Computed values

Within r2SCAN+rVV10, a bilayer of α-In2Se3 (fourfold side down) on α-In2Se3 (fourfold side up) with its upper layer shifted 5/12 of the cell's long diagonal from AcBbA AbBcA stacking (at +1% biaxial strain, sites lettered from the bottom, anions in capitals, AcBbA BcCaB is at 1/3) (remark: not checked against measurements; a layer's own planes slip at some shifts, so it may keep its form only by symmetry) is found to have an energy relative to AcBbA BcCaB stacking of 10.94 meV per unit cell, an interlayer spacing between the facing atomic planes of 3.172 Å and an electrostatic potential step (vacuum above minus below) of 3.3 mV.